Computed values

A substitutional sulfur dopant in fcc Ir (space group Fm-3m, no. 225) was studied in GGA-PBEsol (remark: this method missed its lab check), where its trace of the relaxation volume tensor equals 1.7 Å^3, its slope of the defect formation energy versus biaxial strain in the (111) plane (tensile positive) equals -62 meV/%, its dE_f/dε for uniaxial stress ∥ [100] (ε > 0 in tension, min. over orientations) equals -34 meV/% and its dE_f/dε for uniaxial stress ∥ [100] (ε > 0 in tension, max. over orientations) equals -10 meV/%.
Al on Si's site next to interstitial O in beta-Si3N4 (space group P63/m) (in its lowest form at each charge) was studied in DD-r²SCAN (remark: not checked against measurements), where its relaxation volume for q = +1, E<sub>F</sub> at the VBM equals 7.4 Å^3 and its relaxation volume in charge state +1 with the Fermi level at the conduction band minimum equals 9.7 Å^3.
Si on Al's site next to Si on Al's site in wurtzite AlN (space group P63mc) (in its lowest form at each charge) was studied in r²SCAN (remark: not checked against measurements), where its relaxation volume ΔV<sub>rel</sub> of the 0 charge state equals 0.9 Å^3, its dE_f/dε for biaxial strain in the (001) plane, tension positive, q = 0 equals 37 meV/%, its dE_f/dε for uniaxial stress ∥ [100] (ε > 0 in tension, q = 0, min. over orientations) equals -12 meV/% and its strain derivative of the defect formation energy for uniaxial stress along [100] (tensile strain positive), charge state 0, maximum over defect orientations equals 63 meV/%.
Within r²SCAN, oxygen at an interstitial site in wurtzite GaN (space group P6<sub>3</sub>mc, no. 186) (in the energetically most favorable arrangement on its migration route) (remark: a rival form or path lies close; not checked against measurements) is found to have a relaxation volume ΔV<sub>rel</sub> of the 0 charge state of 10.5 Å^3.
Within GGA-PBEsol, a substitutional copper dopant in bcc W (remark: this method missed its lab check) is found to have a trace of the relaxation volume tensor of -3.0 Å^3, a slope of the defect formation energy versus biaxial strain in the (110) plane (tensile positive) of 71 meV/% and a strain derivative of the defect formation energy under uniaxial tension along [100] of 27 meV/%.
Lanthanum at an interstitial site in zinc-blende SiC (in the energetically most favorable arrangement on its migration route) was studied in r²SCAN (remark: not checked against measurements), where its relaxation volume for q = +3, E<sub>F</sub> at the VBM equals 26.0 Å^3 and its relaxation volume in charge state +3 with the Fermi level at the conduction band minimum equals 24.6 Å^3.
Technetium on the gallium site in Ga1 In1 O4 Zn1 (space group P2/m, no. 10) (cations ordered, energetically most favourable configuration at each charge) was studied in HSE (remark: not checked against measurements), where its relaxation volume for q = +2, E<sub>F</sub> at the VBM equals 9.9 Å^3 and its relaxation volume in charge state +2 with the Fermi level at the conduction band minimum equals 17.3 Å^3.
Within RPBE, germanium on the silicon site next to a silicon-site vacancy in CaF2-type NiSi<sub>2</sub> (in the energetically most favorable arrangement on its migration route) (remark: not checked against measurements) is found to have a trace of the relaxation volume tensor of -6.6 Å^3.
Within RPBE, tantalum on the titanium site in rock-salt TiN (space group Fm-3m, no. 225) (remark: not checked against measurements) is found to have a trace of the relaxation volume tensor of 2.8 Å^3, a slope of the defect formation energy versus biaxial strain in the (001) plane (tensile positive) of -71 meV/% and a strain derivative of the defect formation energy under uniaxial tension along [100] of -29 meV/%.
Within HSE, indium on the tin site next to hydrogen at an interstitial site in tetragonal rutile SnO<sub>2</sub> (ground-state structure at each charge state q) (remark: not checked against measurements) is found to have a relaxation volume for q = +1, E<sub>F</sub> at the VBM of 7.3 Å^3 and a relaxation volume in charge state +1 with the Fermi level at the conduction band minimum of 16.2 Å^3.
Within HSE, nickel on the indium site in cubic In<sub>2</sub>O<sub>3</sub> (ground-state structure at each charge state q) (remark: not checked against measurements) is found to have a relaxation volume for q = -1, E<sub>F</sub> at the VBM of -4.7 Å^3 and a relaxation volume in charge state -1 with the Fermi level at the conduction band minimum of -10.7 Å^3.
Within r²SCAN, Sn on Ti's site in rock-salt TiC (space group Fm-3m) (remark: not checked against measurements) is found to have a trace of the relaxation volume tensor of 6.4 Å^3, a slope of the defect formation energy versus biaxial strain in the (001) plane (tensile positive) of -159 meV/% and a strain derivative of the defect formation energy under uniaxial tension along [100] of -64 meV/%.
Within HSE, Os on C's site in C (space group Fd-3m) (in its lowest form at each charge) is found to have a relaxation volume for q = -1, E<sub>F</sub> at the VBM of 14.2 Å^3, a relaxation volume in charge state -1 with the Fermi level at the conduction band minimum of 13.4 Å^3, a dE_f/dε_∥ ((001) biaxial strain, tension positive, charge state -1, E<sub>F</sub> = E<sub>VBM</sub>) of -736 meV/%, a strain sensitivity of the defect formation energy under [110] uniaxial tensile stress, signed minimum over orientations (q = -1, Fermi level at VBM) of -385 meV/% and a max. dE_f/dε over orientations (uniaxial stress ∥ [110], tensile ε > 0, q = -1, E<sub>F</sub> = E<sub>VBM</sub>) of -344 meV/%.
Copper at an interstitial site in zinc-blende SiGe (ordered alloy, lowest-energy configuration for each charge state) was studied in DD-r²SCAN (remark: not checked against measurements), where its relaxation volume for q = +1, E<sub>F</sub> at the VBM equals 7.3 Å^3, its relaxation volume in charge state +1 with the Fermi level at the conduction band minimum equals 4.6 Å^3, its dE_f/dε_∥ ((001) biaxial strain, tension positive, charge state +1, E<sub>F</sub> = E<sub>VBM</sub>) equals -51 meV/% and its dE_f/dε (uniaxial stress ∥ [110], tensile ε > 0, q = +1, E<sub>F</sub> = E<sub>VBM</sub>) equals -25 meV/%.
Within GGA-PBEsol, interstitial Ti in monoclinic ZrO2 (space group P21/c) (in the lowest form on its migration path) (remark: not checked against measurements) is found to have a relaxation volume for q = +2, E<sub>F</sub> at the VBM of 4.5 Å^3 and a relaxation volume in charge state +2 with the Fermi level at the conduction band minimum of 6.4 Å^3.
The O–vacancy complex in Ti (space group P6<sub>3</sub>/mmc, no. 194) (nearest neighbors of O: 5 Ti) was studied in r²SCAN (remark: rough, from a coarse k-mesh), where its trace of the relaxation volume tensor equals -1.1 Å^3.
Within r²SCAN, a native ruthenium interstitial in Al3 Ru2 (space group I4/mmm, no. 139) is found to have a relaxation volume V<sub>rel</sub> calculated with a supercell of 245 lattice sites of 25.4 Å^3 and a nearest defect atom–Al distance of 2.17 angstrom.
Within r²SCAN, a single vacancy next to oxygen at an interstitial site in diamond-cubic Ge (ground-state structure at each charge state q) is found to have a relaxation volume for q = -2, E<sub>F</sub> at the VBM of -7.7 Å^3, a relaxation volume in charge state -2 with the Fermi level at the conduction band minimum of -22.6 Å^3, a (dE_f/dε_∥)_min over orientations, (001) biaxial strain, tension positive, q = -2, E<sub>F</sub> = E<sub>VBM</sub> of -4 meV/%, a maximum dE_f/dε over defect orientations for biaxial tensile strain in the (001) plane, q = -2, E<sub>F</sub> at the VBM of 144 meV/%, a strain sensitivity of the defect formation energy under [110] uniaxial tensile stress, signed minimum over orientations (q = -2, Fermi level at VBM) of -2 meV/% and a max. dE_f/dε over orientations (uniaxial stress ∥ [110], tensile ε > 0, q = -2, E<sub>F</sub> = E<sub>VBM</sub>) of 140 meV/%.
Interstitial N next to interstitial N in monoclinic HfO2 (space group P21/c) (in its lowest form at each charge) was studied in HSE (remark: not checked against measurements), where its relaxation volume for q = +2, E<sub>F</sub> at the VBM equals 15.5 Å^3, its relaxation volume in charge state +2 with the Fermi level at the conduction band minimum equals 15.6 Å^3, its dE_f/dε_∥ ((001) biaxial strain, tension positive, charge state +2, E<sub>F</sub> = E<sub>VBM</sub>) equals -158 meV/% and its dE_f/dε (uniaxial stress ∥ [100], tensile ε > 0, q = +2, E<sub>F</sub> = E<sub>VBM</sub>) equals -43 meV/%.
Niobium on the cobalt site in fluorite-type CoSi<sub>2</sub> was studied in RPBE (remark: not checked against measurements), where its trace of the relaxation volume tensor equals 13.2 Å^3, its biaxial strain coefficient of the defect formation energy ((001) plane, tensile positive), lowest value over all orientations equals -340 meV/%, its upper bound over defect orientations of the formation energy change per unit tensile biaxial strain in the (001) plane equals 12 meV/%, its dE_f/dε for uniaxial stress ∥ [100] (ε > 0 in tension, min. over orientations) equals -104 meV/% and its dE_f/dε for uniaxial stress ∥ [100] (ε > 0 in tension, max. over orientations) equals 112 meV/%.
Tc on Si's site in alpha-quartz SiO2 (space group P3221) (in its lowest form at each charge) was studied in HSE (remark: not checked against measurements), where its relaxation volume for q = -1, E<sub>F</sub> at the VBM equals 32.7 Å^3 and its relaxation volume in charge state -1 with the Fermi level at the conduction band minimum equals 15.9 Å^3.
Within r²SCAN, interstitial hydrogen (H<sub>i</sub>) diffusion in Si2 Ti1 (space group Fddd, no. 70) (a < b < c setting, highest TS for (001) in-plane diffusion, H coordination 2 Si + 1 Ti) (remark: rough, from a coarse k-mesh) is found to have a trace of the relaxation volume tensor of 2.8 Å^3.
Within r²SCAN, chlorine at an interstitial site in Al3 Pt2 (space group P-3m1, no. 164) (remark: a host atom left its site as it relaxed) is found to have a relaxation volume V<sub>rel</sub> calculated with a supercell of 180 lattice sites of 15.4 Å^3, a nearest defect atom–Al distance of 2.18 angstrom and a QTAIM charge of the Cl defect atom of -1.07 e.
Within r²SCAN, Mg on Al's site in B2 RuAl (space group Pm-3m) (remark: not checked against measurements) is found to have a trace of the relaxation volume tensor of 2.9 Å^3, a slope of the defect formation energy versus biaxial strain in the (001) plane (tensile positive) of -43 meV/% and a strain derivative of the defect formation energy under uniaxial tension along [100] of -15 meV/%.